HSE06 predicts that B on Zn's site in MgZnSe2 (P-4m2) (an ordered alloy) (remark: this charge state isn't settled) has a minimum B–Se interatomic distance in charge state +1 of 2.12 Å, a displacement of B from the lattice site in charge state +1 of 0.00 Å, a minimum B–Se interatomic distance in charge state -1 of 2.17 Å and a displacement of B from the lattice site in charge state -1 of 1.51 Å.